Calculated properties

[B2GP-PLYP-D3(BJ)//ωB97X-D3(BJ)] reaction CH2FCF3(g) + e⁻ → CF3CH2⁺(g, rearranged) + F⁻(g) + e⁻, parent molecule: 1,1,1,2-tetrafluoroethane (remark: not checked against measurements): thermochemical threshold energy at 0 K = 10.24 eV
[r2SCAN+rVV10] individual Al adatom on monolayer graphene (remark: this method missed its lab check on metal adatoms): adsorption energy from the free atom (negative if bound) = -1.012 eV
[r2SCAN] amorphous Ga-Zn oxide (Ga:Zn = 1:5), O atom (bonded to 5 Zn; 3.81 Å from the defect) at an O vacancy (charge +2; the missing O was bonded to 1 Ga and 2 Zn; nearest metals Zn at 2.0 Å, Ga at 2.0 Å, Zn at 2.5 Å, Zn at 3.2 Å and Ga at 3.2 Å) (remark: not checked against measurements; a learned potential made the glass; without the cell's charged background, about 0.2 eV higher per unit of positive charge; with the core hole its sign may differ): initial-state O 1s binding-energy shift (relative to its element's mean in the defect-free film) = -0.43 eV, initial-state O 1s binding-energy shift (relative to the same atom without the defect) = -0.07 eV
[binary-encounter-Bethe (BEB) theory on Hartree-Fock orbitals with an ωB97M-V threshold] gaseous MoH2Cl3, name: trichlorodihydridomolybdenum (remark: not checked against measurements; Hartree-Fock's electronic state may differ from DFT's): peak total electron-impact ionization cross section = 14.0 Å², electron energy at the peak of the ionization cross section = 73 eV
[transition-state theory on optB88-vdW//r2SCAN+rVV10] clean Mo(110), reaction MoO2Br2 → MoOBr2* + O* at a full inhibitor layer of acetylacetone (enol) (bound by Hacac → C5H7O2* + ½ H2; 3.3 per nm²), in-plane cell area 1.54 nm², pressure of the gas 10 Pa (remark: not checked against measurements; from a constrained structure, not a true saddle; its electronic state is in doubt; the top may be a constrained point on the way into the layer; with estimated vibrations): log10 of the reverse rate constant in s⁻¹ (400 °C) = 7.1
[HSE06 ΔSCF on r2SCAN+rVV10 geometries] dried a-SiO2 slab with a free OH coverage of 1.4 nm⁻² and strained Si exposed at the surface, surface O atom (bonded to 2 Si, and to Mo of the adsorbate; 0.5 Å below the adsorbate-free surface's top heavy atom) beside intact adsorbed MoOCl4, coverage = 0.69/nm2 (remark: its lab check passed, but had no case like this; one small patch, and a learned potential made the glass; the surface is metastable, as it has a lower form; at best metastable, as a reacted form is lower): core-level O 1s binding energy (from the vacuum level of the adsorbate-free surface, calibrated to one measured line) = 537.79 eV, core-level O 1s binding-energy shift (relative to the substrate's own line) = -0.37 eV
[rev-vdW-DF2] the reaction Si(CH3)2(OC(CH3)(CHC(CH3)(O)))* → acac* + Si(CH3)2* on Co(0001), acac: acetylacetonate (remark: not checked against measurements): reaction energy (each species adsorbed separately) = 0.11 eV
[transition-state theory on r2SCAN+rVV10] bare Cu(111), bis(ethylcyclopentadienyl)ruthenium adsorbed, 0.88 nm² cell, gas at 10 Pa: log10 of the equilibrium fractional coverage by the intact molecule, ignoring reactions (250 °C) = -2.4